Task: estimate the r2SCAN+rVV10 result for CuAsSe2 [Cm].
Answer: reflectance (λ = 450 nm) 40 %, reflectance (λ = 550 nm) 37 %, reflectance (λ = 633 nm) 36 % and reflectance (λ = 650 nm) 36 %

Q: What does DFT (r2SCAN) give for Y4AlGe3 (yttrium aluminum germanide) [Pmm2, no. 25]?
A: The reflectance (λ = 450 nm) is 44 %, the reflectance (λ = 550 nm) is 43 %, the reflectance (λ = 633 nm) is 40 % and the reflectance (λ = 650 nm) is 39 %.

Task: estimate the DFT (r2SCAN) result for V6WMo5 intermetallic [Immm, no. 71].
Answer: reflectance (λ = 450 nm) 56 %, reflectance (λ = 550 nm) 59 %, reflectance (λ = 633 nm) 59 % and reflectance (λ = 650 nm) 59 %

Task: estimate the DFT (r2SCAN) result for rhodium silicide [Pnma, no. 62].
Answer: reflectance (λ = 450 nm) 50 %, reflectance (λ = 550 nm) 44 %, reflectance (λ = 633 nm) 42 % and reflectance (λ = 650 nm) 42 %

Q: What does r2SCAN+rVV10 give for Y4BiS2 (yttrium bismuth sulfide) [Cmcm, no. 63]?
A: The reflectance (λ = 450 nm) is 32 %, the reflectance (λ = 550 nm) is 39 %, the reflectance (λ = 633 nm) is 47 % and the reflectance (λ = 650 nm) is 47 %.

Q: What does DFT (r2SCAN) give for CuNb2Te4 (copper niobium telluride) [Pm, no. 6]?
A: The reflectance (λ = 450 nm) is 40 %, the reflectance (λ = 550 nm) is 37 %, the reflectance (λ = 633 nm) is 35 % and the reflectance (λ = 650 nm) is 35 %.

Task: estimate the DFT (r2SCAN) result for MgAl5 [Amm2].
Answer: reflectance (λ = 450 nm) 92 %, reflectance (λ = 550 nm) 92 %, reflectance (λ = 633 nm) 92 % and reflectance (λ = 650 nm) 92 %

Task: estimate the DFT (r2SCAN) result for Y6Ag5Al intermetallic [Cmmm, no. 65].
Answer: reflectance (λ = 450 nm) 38 %, reflectance (λ = 550 nm) 46 %, reflectance (λ = 633 nm) 49 % and reflectance (λ = 650 nm) 50 %